DFT results

Compound & Case & Method & Remark & Longitudinal sound speed along c at open circuit [km/s] \\
\hline
B-La co-doped wurtzite AlN with 8.33% B and 8.33% La on the cation sites & unstressed, disorder represented by a single Al₄₀B₄La₄N₄₈ quasirandom cell & PBEsol & - & 9.40 \\
wurtzite Al0.75Sc0.25N with Hf on 6.25% of the cation sites and compensating vacancies on 2.08% of the cation sites & (0001) film at 0% biaxial strain, one quasi-random Al32Sc12Hf3N48 cell & PBEsol & not checked against measurements & 7.99 \\
wurtzite AlN alloyed with Er at 33.3% of the cation sites & unstressed, disorder represented by a single Al₃₂Er₁₆N₄₈ quasirandom cell & r2SCAN & - & 6.76 \\
wurtzite GaN alloyed with B at 16.7% of the cation sites & (0001) film, ε_xx = ε_yy = +3%, single SQS cell (Ga₄₀B₈N₄₈) & LDA & not checked against measurements & 8.35 \\
wurtzite AlN with Ga on 50% of the cation sites & stress-free, one quasi-random Al24Ga24N48 cell & LDA & - & 9.24 \\
Mg-W co-doped wurtzite GaN with 25% Mg and 8.33% W on the cation sites & unstressed, disorder represented by a single Ga₃₂Mg₁₂W₄N₄₈ quasirandom cell & r2SCAN+rVV10 & not checked against measurements & 7.07 \\
Ga-Y co-doped wurtzite AlN with 8.33% Ga and 8.33% Y on the cation sites & unstressed, disorder represented by a single Al₄₀Ga₄Y₄N₄₈ quasirandom cell & LDA & - & 9.62 \\
wurtzite ZnO alloyed with Ca at 16.7% of the cation sites & unstressed, disorder represented by a single Zn₄₀Ca₈O₄₈ quasirandom cell & LDA & not checked against measurements & 6.11 \\
wurtzite Al0.83Sc0.17N with O on 6.25% of the anion sites and compensating vacancies on 2.08% of the cation sites & stress-free, one quasi-random Al39Sc8N45O3 cell & r2SCAN+rVV10 & - & 9.69 \\
wurtzite GaN alloyed with In at 16.7% of the cation sites & (0001) film, ε_xx = ε_yy = +3%, single SQS cell (Ga₄₀In₈N₄₈) & r2SCAN+rVV10 & not checked against measurements & 7.25 \\
wurtzite Al₀.₆₇Sc₀.₃₃N alloyed with In at 8.33% of the cation sites & unstressed, disorder represented by a single Al₂₈Sc₁₆In₄N₄₈ quasirandom cell & HSE06 & - & 8.28 \\
Sr-Hf co-doped wurtzite AlN with 25% Sr and 25% Hf on the cation sites & unstressed, disorder represented by a single Al₂₄Sr₁₂Hf₁₂N₄₈ quasirandom cell & r2SCAN & - & 5.66 \\
wurtzite GaN alloyed with In at 8.33% of the cation sites & (0001) film, ε_xx = ε_yy = +2%, single SQS cell (Ga₄₄In₄N₄₈) & r2SCAN & not checked against measurements & 7.60 \\
wurtzite AlN alloyed with Lu at 33.3% of the cation sites & (0001) film, ε_xx = ε_yy = 0%, single SQS cell (Al₃₂Lu₁₆N₄₈) & LDA & not checked against measurements & 6.48 \\
wurtzite Al₀.₇₅Sc₀.₂₅N alloyed with Y at 4.17% of the cation sites & unstressed, disorder represented by a single Al₃₄Sc₁₂Y₂N₄₈ quasirandom cell & r2SCAN+rVV10 & - & 9.07 \\
wurtzite AlN alloyed with B at 4.17% of the cation sites & (0001) film, ε_xx = ε_yy = -2%, single SQS cell (Al₄₆B₂N₄₈) & LDA & not checked against measurements & 11.54 \\
Be-Ge co-doped wurtzite AlN with 8.33% Be and 8.33% Ge on the cation sites & unstressed, disorder represented by a single Al₄₀Be₄Ge₄N₄₈ quasirandom cell & r2SCAN+rVV10 & - & 10.65 \\
Be-Sn co-doped wurtzite AlN with 8.33% Be and 8.33% Sn on the cation sites & unstressed, disorder represented by a single Al₄₀Be₄Sn₄N₄₈ quasirandom cell & r2SCAN & - & 10.10 \\
wurtzite GaN with Be on 18.8% of the cation sites and compensating vacancies on 6.25% of the N sites & stress-free, one quasi-random Ga39Be9N45 cell & HSE06 & not checked against measurements & 8.09 \\
wurtzite Al₀.₆₇Sc₀.₃₃N alloyed with Y at 16.7% of the cation sites & (0001) film, ε_xx = ε_yy = +1%, single SQS cell (Al₂₄Sc₁₆Y₈N₄₈) & r2SCAN & not checked against measurements & 7.72 \\
Ca-Hf co-doped wurtzite GaN with 16.7% Ca and 16.7% Hf on the cation sites & (0001) film, ε_xx = ε_yy = -2%, single SQS cell (Ga₃₂Ca₈Hf₈N₄₈) & r2SCAN & not checked against measurements & 6.46 \\
Mg-Ge co-doped wurtzite GaN with 16.7% Mg and 16.7% Ge on the cation sites & unstressed, disorder represented by a single Ga₃₂Mg₈Ge₈N₄₈ quasirandom cell & PBEsol & not checked against measurements & 7.81 \\
Ca-Hf co-doped wurtzite GaN with 25% Ca and 25% Hf on the cation sites & unstressed, disorder represented by a single Ga₂₄Ca₁₂Hf₁₂N₄₈ quasirandom cell & PBEsol & not checked against measurements & 5.36 \\
wurtzite GaN with Gd on 33.3% of the cation sites & (0001) film at 0% biaxial strain, one quasi-random Ga32Gd16N48 cell & PBEsol & not checked against measurements & 5.73 \\
wurtzite Al0.75Sc0.25N with Ga on 8.33% of the cation sites & (0001) film at -1% biaxial strain, one quasi-random Al32Sc12Ga4N48 cell & LDA & not checked against measurements & 9.06 \\
wurtzite AlN alloyed with Gd at 16.7% of the cation sites & (0001) film, ε_xx = ε_yy = -3%, single SQS cell (Al₄₀Gd₈N₄₈) & r2SCAN & not checked against measurements & 8.83 \\
wurtzite Al₀.₇₅Sc₀.₂₅N in which Be replaces 18.8% of the cations and 6.25% of the N sites are left vacant for charge compensation & unstressed, disorder represented by a single Al₂₇Sc₁₂Be₉N₄₅ quasirandom cell & HSE06 & - & 8.59 \\
Zn-Si co-doped wurtzite AlN with 8.33% Zn and 8.33% Si on the cation sites & (0001) film, ε_xx = ε_yy = +3%, single SQS cell (Al₄₀Zn₄Si₄N₄₈) & PBEsol & not checked against measurements & 9.64 \\
wurtzite GaN alloyed with B at 8.33% of the cation sites & (0001) film, ε_xx = ε_yy = +1%, single SQS cell (Ga₄₄B₄N₄₈) & r2SCAN+rVV10 & not checked against measurements & 8.22 \\
wurtzite AlN alloyed with In at 16.7% of the cation sites & (0001) film, ε_xx = ε_yy = -3%, single SQS cell (Al₄₀In₈N₄₈) & r2SCAN & not checked against measurements & 10.13 \\
wurtzite-type AlN with Sc substituting 41.7% of the cations in c-axis-oriented columns & variable-cell relaxation to zero stress, Al₂₈Sc₂₀N₄₈ supercell & LDA & - & 8.21 \\
wurtzite AlN alloyed with B at 6.25% of the cation sites & unstressed, disorder represented by a single Al₄₅B₃N₄₈ quasirandom cell & PBEsol & - & 10.96 \\